PtFeGe2 [P21, no. 4], under biaxial strain of -2.4% in the (001) plane
functional: PET-OMat-S (machine-learned potential)
elastic strain energy: 5.713 meV per atom
⟨σ_∥⟩ (tension positive): -2.858 GPa

GaAl3As4 [P-43m, no. 215], under biaxial strain of +1.5% in the (111) plane
functional: GFN1-xTB (tight binding)
elastic strain energy: 3.786 meV per atom
⟨σ_∥⟩ (tension positive): 1.758 GPa

Cd4Mg3SeTe6 [Cm, no. 8], under biaxial strain of -1% in the (001) plane
functional: PET-OMat-S (machine-learned potential)
elastic strain energy: 1.024 meV per atom
⟨σ_∥⟩ (tension positive): -0.476 GPa

BaSiO3 [Amm2], -1% biaxial strain in the (001) plane
functional: MACE-MPA-0 (machine-learned potential)
elastic strain energy: 2.131 meV per atom
⟨σ_∥⟩ (tension positive): -2.472 GPa

Co5Cu3 [P-6m2], -2.4% biaxial strain in the (0001) plane
functional: EAM (force field)
elastic strain energy: 14.70 meV per atom
⟨σ_∥⟩ (tension positive): -9.172 GPa

Ca2Nb2O7 [Fd-3m], +0.5% biaxial strain in the (110) plane
functional: PBEsol
elastic strain energy: 0.579 meV per atom
⟨σ_∥⟩ (tension positive): 1.558 GPa

Sn2GeSiO8 [Cmmm, no. 65], uniaxially strained by -1.2% along [001]
functional: rigid-ion Morse (force field)
elastic strain energy: 1.662 meV per atom
uniaxial stress σ (positive in tension): -4.304 GPa

Pt6CoMn [P4mm, no. 99], uniaxially strained by +1% along [100]
functional: PET-OMat-S (machine-learned potential)
elastic strain energy: 0.626 meV per atom
uniaxial stress σ (positive in tension): 1.365 GPa

wurtzite CdTe [P63mc], -1.5% uniaxial strain along [0001]
functional: PBE
elastic strain energy: 1.422 meV per atom
uniaxial stress σ (positive in tension): -0.745 GPa

GeSi3 [P-4m2], +1.2% biaxial strain in the (100) plane
functional: PET-OMAD-S (machine-learned potential)
elastic strain energy: 3.165 meV per atom
⟨σ_∥⟩ (tension positive): 2.039 GPa

Fe3LaSi2 [P6/mmm, no. 191], under biaxial strain of +1.2% in the (0001) plane
functional: MACE-MPA-0 (machine-learned potential)
elastic strain energy: 2.885 meV per atom
⟨σ_∥⟩ (tension positive): 2.428 GPa

Ga7AlAs8 [Cm], -1% biaxial strain in the (100) plane
functional: PET-OMAD-S (machine-learned potential)
elastic strain energy: 2.108 meV per atom
⟨σ_∥⟩ (tension positive): -1.507 GPa

MoW3O12 [Pmm2, no. 25], uniaxially strained by +3% along [010], zero transverse strain
functional: HSE06
remark: doubtful: it includes the strain energy of another functional's geometry
elastic strain energy: 21.27 meV per atom

beta-tridymite SiO2 [P63/mmc], +1.6% biaxial strain in the (10-10) plane, other dimensions held
functional: PET-MAD-S 1.6 (machine-learned potential)
elastic strain energy: 8.735 meV per atom
⟨σ_∥⟩ (tension positive): 5.024 GPa

cubic SrTiO3 [Pm-3m], +1.5% shear strain between [110] and [001]
functional: CHGNet 0.3.0 (machine-learned potential)
elastic strain energy: 0.733 meV per atom
τ_shear: 1.296 GPa

BiNb [I41md, no. 109], under biaxial strain of +0.8% in the (001) plane
functional: LDA
elastic strain energy: 1.922 meV per atom
⟨σ_∥⟩ (tension positive): 1.724 GPa